- MgCdTe2 (P4/mmm): HSE (remark: doubtful: it includes the strain energy of another functional's geometry) formation enthalpy -0.66 eV atom⁻¹
- trigonal CdZn2Bi2 (P-3m1): GGA-PBEsol N(E) within ~0.4 eV of EF 0.349 states/eV per atom
- Pt2Mg3Ag3 (R-3m), 1 + 1 superlattice: GGA-PBEsol formation enthalpy -0.34 eV atom⁻¹
- monoclinic LiTlBr2Cl2 (P2_1/m), 2:2 superlattice: rev-vdW-DF2 cell volume per atom 26.2 A^3/atom